First-principles data

Compound	Space group	System	Method	Remark	Result	experiment
hexagonal WMoSe2Te2	P-6m2	at a (0001) biaxial strain of -0.75%, indices referred to the ordered structure's axes	HSE03	-	calculated maximum gap around the Fermi energy 0.706 eV; calculated ε(lowest unoccupied) − ε(highest occupied) 0.706 eV	-
cubic tungsten(VI) oxide	-	neutral native O interstitial (O_i), 32 atoms/cell	WC	doubtful: the moment doesn't fit the electron count, so bands are partly filled on this k-mesh	calculated maximum gap around the Fermi energy 0.420 eV; calculated ε(lowest unoccupied) − ε(highest occupied) 0.000 eV	undoped WO3 (monoclinic): band gap 2.6 eV (approximate value)
trigonal Ga4TeSeS2	P3m1	neutral Te-on-S antisite defect (Te_S) (site 1 of 2), 32 atoms/cell	HSE06@PBE	-	calculated maximum gap around the Fermi energy 1.182 eV; calculated ε(lowest unoccupied) − ε(highest occupied) 1.182 eV	-
rhombohedral Sc2InAlO6	R3	neutral In-on-Sc antisite defect (In_Sc) (site 1 of 2), 40 atoms/cell	DFT-LDA	-	calculated maximum gap around the Fermi energy 3.463 eV; calculated ε(lowest unoccupied) − ε(highest occupied) 3.463 eV	-
SnSi7Ge8	P1	-	GFN1-xTB (tight binding)	-	calculated maximum gap around the Fermi energy 0.236 eV; calculated ε(lowest unoccupied) − ε(highest occupied) 0.236 eV	-
2H-molybdenum disulphide	-	with +2% equibiaxial strain applied parallel to (0001)	HSE06 hybrid DFT	-	calculated maximum gap around the Fermi energy 1.163 eV; calculated ε(lowest unoccupied) − ε(highest occupied) 1.163 eV	-
monoclinic HfTi2ZrS8	P2/m	neutral Hf-on-Ti antisite defect (Hf_Ti) (site 1 of 2), 24 atoms/cell	HSEsol	-	calculated maximum gap around the Fermi energy 0.752 eV; calculated ε(lowest unoccupied) − ε(highest occupied) 0.752 eV	-
monoclinic GaAlN2	Cm	neutral vacancy on the Al sublattice (V_Al) (site 1 of 3), 36 atoms/cell	PBE0@PBE	-	calculated maximum gap around the Fermi energy 1.844 eV; calculated ε(lowest unoccupied) − ε(highest occupied) 1.107 eV; net magnetic moment of the simulation cell (spin only) 3 Bohr magnetons; largest local magnetic moment (spin contribution) 0.234 Bohr magnetons	-
tetragonal ReNCl4 (rhenium nitride tetrachloride)	I4	neutral vacancy on the Re sublattice (V_Re), 24 atoms/cell	HSE06 hybrid DFT	doubtful	calculated maximum gap around the Fermi energy 0.956 eV	-
monoclinic HfO2	P21/c	-	TPSS	-	calculated maximum gap around the Fermi energy 4.131 eV; calculated ε(lowest unoccupied) − ε(highest occupied) 4.131 eV	band gap 6.0 eV (monoclinic, approximate)
CaMg2S3O12	P63/m	Li substituting for Mg, 1 in 4	DFT-LDA	-	calculated maximum gap around the Fermi energy 5.428 eV; calculated ε(lowest unoccupied) − ε(highest occupied) 0.000 eV	-
zircon-type hafnium silicate	-	-	DFT (PBEsol)	-	calculated maximum gap around the Fermi energy 5.382 eV; calculated ε(lowest unoccupied) − ε(highest occupied) 5.382 eV	HfSiO4 (amorphous): band gap 6.0 eV
Si2CO6	C2	N substituting for C, 1 in 4	HSE06@PBE	doubtful	calculated maximum gap around the Fermi energy 2.788 eV; net magnetic moment of the simulation cell (spin only) 1 Bohr magnetons	-
Ge3Si3N8	R-3m	-	PBE0@PBE	-	calculated maximum gap around the Fermi energy 3.510 eV; calculated ε(lowest unoccupied) − ε(highest occupied) 3.510 eV	-
monoclinic GeSi4	Cm	-	mBJ	-	calculated maximum gap around the Fermi energy 1.209 eV; calculated ε(lowest unoccupied) − ε(highest occupied) 1.209 eV	Si0.8Ge0.2 (alloy, amorphous): optical gap 1.62 eV (film, hydrogenated (a-Si1-xGex:H), glow discharge)
olivine-type Mn2SiS4	Pnma	-	r2SCANh	not the ground state	calculated maximum gap around the Fermi energy 1.878 eV; calculated ε(lowest unoccupied) − ε(highest occupied) 1.878 eV; largest local magnetic moment (spin contribution) 4.496 Bohr magnetons	-